Cr1 Rb1 S2 (R3m, #160), +2% biaxial strain parallel to (10-10) | LDA | highest spin moment of any atom 2.857 μ_B | strain energy 6.500 meV/atom | direction-averaged in-plane stress σip (positive for tension) 2.553 GPa